First-principles data

optB88-vdW//rev-vdW-DF2 gives the reaction AlCl3* → AlCl2* + Cl* on Rh(100) (remark: this method puts whole depositions too far uphill) a ΔE_rxn (species adsorbed separately) of -0.36 eV.